| Crystal | Space group | System | Functional | Remark | Result | experimental value |
|---|---|---|---|---|---|---|
| Pd6Cu | R-3 | - | EAM (force field) | - | elastic stiffness constant C<sub>44</sub> 43.38 GPa; Hill-averaged Poisson ratio 0.377; aggregate compressional wave velocity V<sub>P</sub> 4.692 km s⁻¹; polycrystalline transverse sound velocity 2.082 km s⁻¹; Debye temperature derived from elastic moduli 287.7 K | - |
| MnFe<sub>8</sub>Pt<sub>2</sub>Pd intermetallic | No. 38 | - | r2SCAN | not the ground state | magnetic moment per atom 2.4 Bohr magnetons per atom | - |
| TlAlPAs | No. 8 | - | MACE-MPA-0 (machine-learned potential) | - | G<sub>VRH</sub> 22.11 GPa; VRH-averaged elastic modulus E 59.67 GPa; Hill-averaged Poisson ratio 0.349; aggregate compressional wave velocity V<sub>P</sub> 4.156 km s⁻¹; polycrystalline transverse sound velocity 2.001 km s⁻¹; Debye temperature derived from elastic moduli 228.0 K | - |
| NiRh7Pd2 | C2 | +1.6% biaxial strain in the (001) plane | PBEsol | - | N(E) within ~0.2 eV of E<sub>F</sub> 1.653 states/eV per atom; spin polarization around the Fermi energy -1.48 %; largest local spin magnetic moment μ<sub>spin</sub> 0.379 μ_B; total energy per atom referenced to zero strain 10.92 meV per atom; half-trace of the in-plane stress tensor (compression negative) 7.727 GPa | - |
| calcium pyroniobate | No. 12 | - | PBEsol | - | calculated energy gap 4.0 eV | Ca2Nb2O7 (phase not stated): band gap 4.3 eV (powder) |
| FeNi<sub>5</sub> intermetallic | No. 189 | - | r2SCAN | without LO-TO splitting | highest optical phonon frequency at Γ 293 1/cm | - |
| Sn<sub>2</sub>Cd<sub>3</sub>S<sub>3</sub>Se<sub>2</sub> | No. 44 | - | HSE06 | - | calculated energy gap 1.2 eV | - |
| TlTaF<sub>6</sub> (thallium tantalum fluoride) | No. 166 | - | DD-r2SCANH | - | calculated energy gap 9.5 eV | - |